First-principles data

[HSE06 ΔSCF on r2SCAN+rVV10 geometries] fluorinated m-HfO₂(-111) slab with 18.3 F atoms per nm² of surface, N atom (bonded to 2 C and Hf; one of 3 alike) of intact adsorbed Hf(NEtMe)4, adsorbed at a surface density of 0.76 × 10¹⁴ per cm² (remark: not checked against measurements; the surface is metastable, as it has a lower form; a bond of the surface opens): N 1s BE shift with respect to N attached to 2 C and one Hf in gas-phase tetrakis(ethylmethylamino)hafnium = 0.98 eV
[PBEsol on HSE06 geometries] wurtzite gallium(III) nitride (P6₃mc, No. 186), Fe–Be complex (Fe_Ga–Beᵢ), charge +2, spin 5/2, about Cs symmetry, nucleus: Ga with 4 N at 1.94 to 1.96 Å, 3.19 Å from the atom with the most spin, mean of 2 alike: ⁶⁹Ga nuclear quadrupole coupling eQV_zz/h = 5.63 MHz, site spin magnetisation (Voronoi-cell integration) = 0.014 electrons
[RPBE//rev-vdW-DF2] decomposition of surface-bound RuF5 to surface-bound RuF4 and F on Ru(0001) already carrying 11.8 F adatoms per nm², A = 1.02 nm² (remark: the barrier may be too high, as the path starts above the reactants' lowest state): transition-state energy referenced to the vapor-phase reactant = 2.94 eV, transition-state destabilization relative to the clean surface, both energies referenced to the gas (positive = less stable) = 5.50 eV
[r2SCAN+rVV10] pristine Cu(100), band of the symmetric N-C stretch of CH3 bonded to N (one mode per cell) at the reacting site after the step SiMe3(NMe2) → SiMe3* + NMe2*, lateral cell size 1.0 nm² (remark: the product may have lower forms): ⟨d⟩ of the stretching bonds = 1.463 Å, Cartesian IFC between the bonded atoms in the bond direction = 18.6 eV/Å²
[rev-vdW-DF2] (0001)-oriented α-Al₂O₃ with a hydroxylated surface (15.3 bridging OH sites/nm²), band of the torsion of CH3 bonded to Si (mixed with the skeletal bend at OH bonded to two Al; skeletal bend at Al bonded to six O; 4 modes per cell) at the reacting site before the step O-SiMe3* + Al2Me6 → O-Al2Me5* + SiMe4 (earlier: SiMe3(NMe2) binds at O-H and loses NMe2 as HNMe2), lateral cell size 1.4 nm² (remark: not checked against measurements; less sure, as it couples to atoms that were held): infrared intensity per cell for polarization perpendicular to the surface = 9.9 km/mol
[DFT-HSE06] rock-salt magnesia, B–F complex (B_Mg–F_O), charge -1, spin 1/2, about Cs symmetry, nucleus: O with 5 Mg at 1.95 to 2.05 Å, 2.82 Å from the atom with the most spin: p-projected spin magnetization within the atom's PAW sphere = 0.025 electrons
[DFT-r2SCAN] Ta₂AlC (P6₃/mmc, No. 194), Zn interstitial migration (remark: not checked against measurements): in-plane migration barrier, (001) plane = 0.54 eV, upper-bound activation energy for migration in three dimensions = 8.71 eV, formation energy of the highest transition state for Zn migration, referenced to bulk Zn = 1.99 eV
[DD-r2SCAN] α-quartz silicon dioxide, B–Cu complex (B_Si–Cuᵢ), M_tot = 0 μ_B at q = 0, M_tot = 1 μ_B at q = -1 (remark: one charge is never the lowest (negative U)): (-/0) thermodynamic transition level above the valence band edge = 9.14 eV, (-/0) thermodynamic transition level below the conduction band edge = 1.44 eV